DFT results

Ni5Zn2Si (114) surface (#139) / RPBE (remark: on (114), nearest to Ni) / DFT-RPBE H2 dissociation barrier starting from the gas-phase molecule 0.08 eV